Within ωB97M-V/SMD//B3LYP-D4, the aqueous cleavage of the Ge-Si bond of Ge(OSiH3)(SiH3)2-SiH3 (a cluster model of SiGe under its native oxide) by water (pure water, 3 explicit water molecules added, direct reaction, no adduct formed) (remark: this method missed its lab check; ωB97M-V's barriers for Ge and SiGe are far above those from measured etch rates) is found to have a gas-phase electronic energy component of the Gibbs free energy of activation at 25 °C of 152.1 kJ mol⁻¹, a continuum solvation term of the activation Gibbs energy ΔG‡ at 25 °C of -26.4 kJ mol⁻¹, a zero-point energy contribution to the Gibbs free energy of activation at 25 °C of -6.2 kJ mol⁻¹, a thermal enthalpy part of the Gibbs energy barrier at 25 °C of -0.4 kJ mol⁻¹ and an entropy term (-TΔS) of the free energy barrier at 25 °C of 46.0 kJ mol⁻¹. Within ωB97M-V/SMD//B3LYP-D4, the aqueous cleavage of the Si-C bond of Si(CH2SiH3)F2-CH2SiH3 (a cluster model of SiC or SiCO) by F⁻ (3 further explicit waters, etchant at 1 mol/L, associative path) (remark: this method missed its lab check; B3LYP-D4 and ωB97M-V disagree, so the saddle may be misplaced) is found to have a gas-phase electronic energy component of the Gibbs free energy of activation at 25 °C of 10.3 kJ mol⁻¹, a continuum solvation term of the activation Gibbs energy ΔG‡ at 25 °C of 77.2 kJ mol⁻¹, a zero-point energy contribution to the Gibbs free energy of activation at 25 °C of 5.0 kJ mol⁻¹, a thermal enthalpy part of the Gibbs energy barrier at 25 °C of -6.5 kJ mol⁻¹ and an entropy term (-TΔS) of the free energy barrier at 25 °C of 72.8 kJ mol⁻¹. Within ωB97M-V/SMD//B3LYP-D4, Si-O bond breaking by HF(aq) plus H3O⁺(aq) in SiO2 modeled as a SiF3-OSiH3 cluster (3 additional explicit water molecules, 1 M preassociated etchant, associative pathway) (remark: this method missed its lab check) is found to have a gas-phase electronic energy component of the Gibbs free energy of activation at 25 °C of -38.9 kJ mol⁻¹, a continuum solvation term of the activation Gibbs energy ΔG‡ at 25 °C of 16.3 kJ mol⁻¹, a zero-point energy contribution to the Gibbs free energy of activation at 25 °C of 13.7 kJ mol⁻¹, a thermal enthalpy part of the Gibbs energy barrier at 25 °C of 2.9 kJ mol⁻¹ and an entropy term (-TΔS) of the free energy barrier at 25 °C of 48.4 kJ mol⁻¹. the aqueous cleavage of the Ge-F bond of [GeF5-F]²⁻ by OH⁻ (3 further explicit waters, etchant at 1 mol/L, dissociative path) was studied in ωB97M-V/SMD//B3LYP-D4 (remark: this method missed its lab check; continuum solvation is poor at so high a charge; rough, as its top isn't a saddle), where its gas-phase electronic energy component of the Gibbs free energy of activation at 25 °C equals 553.4 kJ mol⁻¹, its continuum solvation term of the activation Gibbs energy ΔG‡ at 25 °C equals -469.3 kJ mol⁻¹, its zero-point energy contribution to the Gibbs free energy of activation at 25 °C equals 8.5 kJ mol⁻¹, its thermal enthalpy part of the Gibbs energy barrier at 25 °C equals -0.5 kJ mol⁻¹ and its entropy term (-TΔS) of the free energy barrier at 25 °C equals 50.7 kJ mol⁻¹. the aqueous cleavage of the Si-Si bond of SiH3-SiH3 (a cluster model of silicon) by water (helped by NH3) (associative pathway, 3 additional explicit waters, etchant concentration 1 mol/L) was studied in ωB97M-V/SMD//B3LYP-D4 (remark: this method missed its lab check), where its gas-phase electronic energy component of the Gibbs free energy of activation at 25 °C equals 55.9 kJ mol⁻¹, its continuum solvation term of the activation Gibbs energy ΔG‡ at 25 °C equals -33.6 kJ mol⁻¹, its zero-point energy contribution to the Gibbs free energy of activation at 25 °C equals 9.0 kJ mol⁻¹, its thermal enthalpy part of the Gibbs energy barrier at 25 °C equals -0.6 kJ mol⁻¹ and its entropy term (-TΔS) of the free energy barrier at 25 °C equals 49.4 kJ mol⁻¹. Within ωB97M-V/SMD//B3LYP-D4, the aqueous TaO(OH)2-OTaO(OH)2 + H2SO4 reaction (Ta–O cleavage, Ta2O5 cluster model) (reactants plus 3 explicit H2O, preformed etchant complex conc. 1 M, incoming group attaches to the metal first) (remark: this method missed its lab check; the metal has fewer neighbors than in many solids, so may react far more easily than its film; the metal may hold too few waters; ωB97M-V's barriers on metals are below measured ones; forms with a further bridge, which can be much lower, were left out) is found to have a gas-phase electronic energy component of the Gibbs free energy of activation at 25 °C of 27.8 kJ mol⁻¹, a continuum solvation term of the activation Gibbs energy ΔG‡ at 25 °C of 34.3 kJ mol⁻¹, a zero-point energy contribution to the Gibbs free energy of activation at 25 °C of -2.7 kJ mol⁻¹, a thermal enthalpy part of the Gibbs energy barrier at 25 °C of -1.8 kJ mol⁻¹ and an entropy term (-TΔS) of the free energy barrier at 25 °C of 2.6 kJ mol⁻¹. aqueous-phase rupture of the Si–O linkage in Si(OH)F2-OSiH3, a cluster mimicking SiO2, by OH⁻ in the presence of N(CH3)4⁺ (3 additional explicit water molecules, 1 M preassociated etchant, associative pathway) was studied in ωB97M-V/SMD//B3LYP-D4 (remark: this method missed its lab check), where its gas-phase electronic energy component of the Gibbs free energy of activation at 25 °C equals 109.2 kJ mol⁻¹, its continuum solvation term of the activation Gibbs energy ΔG‡ at 25 °C equals -48.0 kJ mol⁻¹, its zero-point energy contribution to the Gibbs free energy of activation at 25 °C equals -4.6 kJ mol⁻¹, its thermal enthalpy part of the Gibbs energy barrier at 25 °C equals -3.5 kJ mol⁻¹ and its entropy term (-TΔS) of the free energy barrier at 25 °C equals 6.1 kJ mol⁻¹. Within ωB97M-V/SMD//B3LYP-D4, the aqueous cleavage of the Ga-O bond of Ga(OH)2(H2O)-OSi(OH)3 (a cluster model of a silicate of Ga) by water (neat H₂O, hydrolytic route, 3 added explicit H₂O) (remark: this method missed its lab check; rough, as its top isn't a saddle; the metal has fewer neighbors than in many solids, so may react far more easily than its film; the metal may hold too few waters; ωB97M-V's barriers on metals are below measured ones; forms with a further bridge, which can be much lower, were left out) is found to have a gas-phase electronic energy component of the Gibbs free energy of activation at 25 °C of 86.6 kJ mol⁻¹, a continuum solvation term of the activation Gibbs energy ΔG‡ at 25 °C of -45.0 kJ mol⁻¹, a zero-point energy contribution to the Gibbs free energy of activation at 25 °C of -6.9 kJ mol⁻¹, a thermal enthalpy part of the Gibbs energy barrier at 25 °C of 0.1 kJ mol⁻¹ and an entropy term (-TΔS) of the free energy barrier at 25 °C of -2.0 kJ mol⁻¹.